First-principles data

1. TaWSe4 [Pmma], sheet, 2 layers: HSE06 hybrid DFT electronic density of states near the Fermi level (within about 0.2 eV) 0.360 states/eV per atom
2. Pd₃Zr(100) surface [I4/mmm], d_slab = 7.9 Å: HSE06 hybrid DFT electronic density of states near the Fermi level (within about 0.2 eV) 0.233 states/eV per atom
3. AuTa₈(001) surface [I4/mmm], d_slab = 5.1 Å: DFT (PBEsol) electronic density of states near the Fermi level (within about 0.2 eV) 1.306 states/eV per atom
4. AlCuNiTi, slab cut parallel to the (110) plane, t ≈ 8 Å, outermost Al atoms replaced with Pt: HSE06 hybrid DFT electronic density of states near the Fermi level (within about 0.2 eV) 0.456 states/eV per atom
5. SrAuBi [F-43m], (110) surface, 10.0 Å film: DFT (PBEsol) electronic density of states near the Fermi level (within about 0.2 eV) 0.149 states/eV per atom
6. ZrVS2Se2 [P2/m], sheet, 1 layer: TASK electronic density of states near the Fermi level (within about 0.2 eV) 0.318 states/eV per atom, spin polarisation in the vicinity of the Fermi level 80.94 %, maximum local spin moment 1.541 μB
7. Bi₂Hf₃P₂Ti(112̄0) surface [P3m1], d_slab = 9.4 Å: GAM electronic density of states near the Fermi level (within about 0.2 eV) 0.531 states/eV per atom
8. ScTi2Sb [Cmcm]: SCAN+rVV10 electronic density of states near the Fermi level (within about 0.2 eV) 0.843 states/eV per atom
9. Ba₂MgSr₈(110) surface [C2/m], d_slab = 18.2 Å: HSEsol electronic density of states near the Fermi level (within about 0.2 eV) 1.135 states/eV per atom
10. CaIrO₃ [R3̄]: PBEsol+SOC electronic density of states near the Fermi level (within about 0.2 eV) 0.737 states/eV per atom, maximum local spin moment 0.272 μB, maximum absolute local orbital moment 0.127 μB
11. Ag₈AuPt₂(001) surface [C2/m], d_slab = 18.3 Å: optB88-vdW electronic density of states near the Fermi level (within about 0.2 eV) 0.318 states/eV per atom
12. CuMg₂Sc₂(110) surface [I4/mmm], d_slab = 6.9 Å: DFT (PBEsol) electronic density of states near the Fermi level (within about 0.2 eV) 1.097 states/eV per atom